Simulation summary

Task: estimate the rev-vdW-DF2 result for the band of the O-H stretch of OH bonded to Hf (the highest in wavenumber of 3 such; one mode per cell) at the reacting site before the step Hf-O-H* + GaMe3 → Hf-O-GaMe2* + CH4 (earlier: HfCl4 binds at O-H and loses Cl as HCl, then H2O replaces the grafted group's Cl with OH, releasing HCl (three times)) on hydroxylated (101) face of α-cristobalite SiO2 with 4.9 OH nm⁻² present as single silanols (lateral cell size 1.6 nm²) (remark: not checked against measurements).
Answer: infrared intensity (per cell, field normal to the surface) 99 km/mol

Q: What does r²SCAN+rVV10 give for the band of the umbrella of SiH3 bonded to Si (2 modes per cell) at the reacting site after the step Si2H6(g) → SiH3* + SiH3* (at two neighbouring top atoms (bare Si and bare Si)) on otherwise H-covered Si(111) (1.2 nm² cell) (remark: not checked against measurements; the product may have lower forms)?
A: The infrared intensity (per cell, field normal to the surface) is 180 km/mol.

Q: What does PBEsol give for the band of the C-H stretch of CH bonded to two C and Ru (the lower in wavenumber of 2 such; one mode per cell) at the reacting site after the step RuCp2 → C10H9Ru* + H* (RuCp2 dissociates at a C-H bond of a ring) on Ir(111), with a quarter layer of O in fcc hollows (2×2) (lateral cell size 1.0 nm²) (remark: not checked against measurements; the product may have lower forms)?
A: The infrared intensity (per cell, field normal to the surface) is 0.0 km/mol.

Q: What does rev-vdW-DF2 give for the band of the N-H stretch of weakly hydrogen-bonded NH bonded to Hf and two Si (one mode per cell) at the reacting site after the step N-H* + Hf(NMe2)4 → N-Hf(NMe2)3* + HNMe2 on amorphous Si3N4 surface carrying 4.3 × 10¹⁴ NH2/cm² and 4.3 × 10¹⁴ NH/cm² (lateral cell size 1.2 nm²) (remark: not checked against measurements; one small patch, and a learned potential made the glass; the product may have lower forms)?
A: The infrared intensity (per cell, field normal to the surface) is 1.2 km/mol.

Task: estimate the rev-vdW-DF2 result for the band of the less bonded S-H stretch of hydrogen-bonded SH2 bonded to Zn (one mode per cell) at the reacting site before the step S-H* + HfCl4 → S-HfCl3* + HCl on cubic (zinc-blende) ZnS(110) with H2S adsorbed two-thirds molecularly and one-third dissociatively as SH and H, at one molecule per surface Zn site (lateral cell size 1.2 nm²) (remark: not checked against measurements).
Answer: infrared intensity (per cell, field normal to the surface) 0.7 km/mol

Task: estimate the PBEsol result for the band of the bend of OH bonded to Al and Hf (the lower in wavenumber of 2 such; one mode per cell) at the reacting site after the step O-H* + HfCl4 → O-HfCl3* + HCl on (1-102)-oriented α-Al2O3 with a hydroxylated surface (4.1 terminal and 4.1 bridging OH sites/nm²) (lateral cell size 1.2 nm²) (remark: not checked against measurements; the product may have lower forms; rough, from few k-points).
Answer: infrared intensity (per cell, summed over both in-plane directions) 120 km/mol

Task: estimate the r²SCAN+rVV10 result for the band of the bend of OH bonded to two Hf (the 2nd highest in wavenumber of 6 such; one mode per cell) at the reacting site after the step O-H* + TaCl5 → O-TaCl4* + HCl on hydroxylated m-HfO2(-111) with 2.3 terminal and 2.3 bridging OH groups per nm² (lateral cell size 1.3 nm²) (remark: not checked against measurements; the product may have lower forms).
Answer: infrared intensity (per cell, field normal to the surface) 3.2 km/mol

Task: estimate the PBEsol result for the band of the umbrella of CH3 bonded to Si (one mode per cell) at the reacting site after the step SiH3CH3(g) → SiH2CH3* + H* (at the two atoms of one dimer (bare Ge and bare Ge)) on germanium (001) (clean, 2x1 reconstruction) (lateral cell size 2.6 nm²) (remark: not checked against measurements; the product may have lower forms).
Answer: infrared intensity (per cell, field normal to the surface) 0.5 km/mol

Q: What does PBEsol give for the band of the Zn-C stretch of CH2 bonded to C and Zn (one mode per cell) at the reacting site after the step ZnEt2 → ZnEt* + Et* on bare Rh(111) (1.0 nm² cell) (remark: not checked against measurements; the product may have lower forms)?
A: The infrared intensity (per cell, field normal to the surface) is 2.6 km/mol.

Task: estimate the PBEsol result for the band of the rock of CH3 bonded to Al (the higher in wavenumber of 2 such; 2 modes per cell) at the reacting site after the step O-H* + AlMe3 → O-AlMe2* + CH4 on amorphous InGaZnO4 surface model (OH coverage = 6.9 nm⁻²) (lateral cell size 1.2 nm²) (remark: not checked against measurements; one small patch, and a learned potential made the glass; the product may have lower forms).
Answer: infrared intensity (per cell, field normal to the surface) 25 km/mol

Task: estimate the r²SCAN+rVV10 result for the band of the symmetric Mo-Si stretch of SiH bonded to three Mo (one mode per cell) at the reacting site after the step SiH4 → SiH3* + H* on pristine Mo(110) slab (lateral cell size 1.1 nm²) (remark: not checked against measurements; the product may have lower forms).
Answer: infrared intensity (per cell, field normal to the surface) 2.5 km/mol

Task: estimate the PBEsol result for the band of the antisymmetric Ga-N stretch of N bonded to three Ga and Hf (mixed with the skeletal bend at Ga bonded to four N; the 3rd highest in wavenumber of 3 such; 3 modes per cell) at the reacting site after the step Hf(NMe2)4 → Hf(NMe2)3* + NMe2* on bare (10-10) facet of GaN (lateral cell size 1.0 nm²) (remark: not checked against measurements; the product may have lower forms).
Answer: infrared intensity (per cell, field normal to the surface) 4.2 km/mol